Computed values

r²SCAN ΔSCF on r²SCAN+rVV10 geometries gives an O atom (in C6H14O2Ti; bonded to C and Ti) of the adsorbed product of the step O-H* + O-Ti(OiPr)3* → (O)2Ti(OiPr)2* + iPrOH (earlier: Ti(OiPr)4 binds at O-H and loses OiPr as iPrOH) on hydroxylated monoclinic HfO2(-111), with 2.3 terminal OH and 2.3 bridging OH per nm² (coverage 0.76 per nm²) (remark: its lab check passed, but had no case like this; the product may have lower forms) an O 1s core ionization energy (relative to the vacuum level of the surface with no adsorbate, calibrated using one experimental peak) of 536.23 eV, an O 1s binding energy shift relative to the substrate peak of 1.02 eV, an initial-state O 1s chemical shift referenced to the substrate signal of 0.57 eV and a final-state term of ΔE_B(O 1s) relative to the substrate peak of 0.45 eV.